DFT results

CoNiSi4 [R-3m, #166], (11-20) face, t_film = 5.7 Å / DFT-PBEsol / surface energy: 1.84 J/m²